First-principles data

At the r2SCAN+rVV10//rev-vdW-DF2 level, the reaction RuCl2(CO)* → RuCl(CO)* + Cl* on Al-terminated RuAl(100) (remark: this method puts whole depositions too far uphill) shows an energy of reaction with all species adsorbed separately of -0.06 eV.
At the rev-vdW-DF2 level, CH3CHCHC(CH3)O(ads) → CH3CCHC(CH3)O(ads) + H(ads) on RhAl(110) with mixed Al/Rh termination (remark: not checked against measurements) shows an energy of reaction with all species adsorbed separately of 0.30 eV.